Calculated properties

[DFT-r2SCAN] Sn₃SiO₈ in Immm: volumetric mass density = 6.45 g cm⁻³, energy relative to competing phases = 130 meV per atom, atomisation energy per atom = 5.09 eV atom⁻¹
[r2SCAN+rVV10] Sc₂GeTe in R3m, ISPIN = 1: volumetric mass density = 5.15 g cm⁻³, atomisation energy per atom = 4.86 eV atom⁻¹, Fermi-level density of states = 0.166 per eV per atom
[DFT-r2SCAN] TiMo₃ in Immm: volumetric mass density = 8.92 g cm⁻³, energy relative to competing phases = 7 meV per atom, atomisation energy per atom = 5.51 eV atom⁻¹, Fermi-level density of states = 0.63 per eV per atom
[DFT-r2SCAN] ScTi₂N₂ in Immm: volumetric mass density = 4.54 g cm⁻³, energy relative to competing phases = 49 meV per atom, atomisation energy per atom = 6.29 eV atom⁻¹, Fermi-level density of states = 0.51 per eV per atom
[DFT-r2SCAN] CaAl₉ZrO₁₅(BO₃) in P6₃/m: volumetric mass density = 4.01 g cm⁻³, energy relative to competing phases = -11 meV per atom, atomisation energy per atom = 6.57 eV atom⁻¹; vs lab value: density = 4.01 g/cm³ (painite, from specific gravity)
[DFT-r2SCAN] CsCl-type MgO: volumetric mass density = 3.69 g cm⁻³, energy relative to competing phases = 805 meV per atom; vs lab value: MgO (periclase, Fm-3m): density = 3.6 g/cm³ (specific gravity)
[DFT-r2SCAN] VNi₅Cu₂ in I4/mmm: volumetric mass density = 9.01 g cm⁻³, energy relative to competing phases = 21 meV per atom, atomisation energy per atom = 4.54 eV atom⁻¹, Fermi-level density of states = 0.53 per eV per atom
[DFT-r2SCAN] HgCd₂Zn₂Se₅ in I-4m2: volumetric mass density = 5.99 g cm⁻³, energy relative to competing phases = 19 meV per atom, atomisation energy per atom = 2.50 eV atom⁻¹
[r2SCAN+rVV10] rock-salt ScBi in Fm-3m: volumetric mass density = 7.87 g cm⁻³, energy relative to competing phases = 6 meV per atom, atomisation energy per atom = 4.22 eV atom⁻¹, Fermi-level density of states = 0.15 per eV per atom
[DFT-r2SCAN] Ga₇AlSb₈ in F-43m: volumetric mass density = 5.34 g cm⁻³, energy relative to competing phases = 1 meV per atom, atomisation energy per atom = 2.98 eV atom⁻¹
[DFT-r2SCAN] Nb3Rh in Pm-3n: volumetric mass density = 9.29 g cm⁻³, energy relative to competing phases = -28 meV per atom, atomisation energy per atom = 6.50 eV atom⁻¹, Fermi-level density of states = 0.56 per eV per atom
[r2SCAN+U] Li₂Ni₃AlO₆ in C2: volumetric mass density = 5.06 g cm⁻³, energy relative to competing phases = 10 meV per atom
[DFT-r2SCAN] Li₂BaPt in Pmmn: volumetric mass density = 6.17 g cm⁻³, energy relative to competing phases = 17 meV per atom, atomisation energy per atom = 3.20 eV atom⁻¹, Fermi-level density of states = 0.26 per eV per atom
[DFT-r2SCAN] Ta₈Mo in I4/mmm: volumetric mass density = 16.06 g cm⁻³, energy relative to competing phases = 17 meV per atom, atomisation energy per atom = 7.74 eV atom⁻¹, Fermi-level density of states = 1.11 per eV per atom
[DFT-r2SCAN] MgPd₆Tl in I4mm: volumetric mass density = 11.34 g cm⁻³, energy relative to competing phases = 8 meV per atom, atomisation energy per atom = 3.90 eV atom⁻¹, Fermi-level density of states = 0.81 per eV per atom
[DFT-r2SCAN] BaAg2GeS4 in I222, no spin: volumetric mass density = 4.81 g cm⁻³, atomisation energy per atom = 3.87 eV atom⁻¹; vs lab value: BaAg2GeS4 (tetragonal, I-42m): density = 4.898 g/cm³ (calculated from X-ray cell)